Simulation summary

crystal & system & theory & remark & result \\
\hline
SiO₂/4H-SiC(112̄0) system with nitrogen incorporation & Si atom (bonded to 4 C at 1.88 to 1.94 Å; 3.4 Å from the defect's centre; 3.7 Å into the 4H-SiC from the interface) at interstitial H (charge +1; 3.3 Å into the 4H-SiC from the interface) in a stack & HSE06 ΔSCF & atoms' shifts narrowly missed their lab check; one small model of the interface; the frozen core made Si's shifts 12% too large in test molecules & EB(Si 2p) − ⟨EB⟩(Si 2p inside defect-free 4H-SiC) 0.67 eV \\
film of SiO₂ on (001) Si₀.₇₅Ge₀.₂₅ fully strained to Si & Si atom (bonded to 3 Si at 2.35 to 2.54 Å; 2.1 Å from the defect's centre; 6.2 Å into the Si0.75Ge0.25 from the interface) at a Ge vacancy (charge 0; 7.7 Å into the Si0.75Ge0.25 from the interface) in a stack & PBEsol ΔSCF on HSE06 geometries & atoms' shifts narrowly missed their lab check; one small model of the interface; the alloy is an ordered stand-in; the frozen core made Si's shifts 12% too large in test molecules & Si 2p core-level shift relative to the same atom in the defect-free structure -0.11 eV; ΔEB^initial(Si 2p) vs. the same atom without the defect 0.46 eV; final-state contribution to the Si 2p core-level shift relative to the same atom without the defect -0.57 eV \\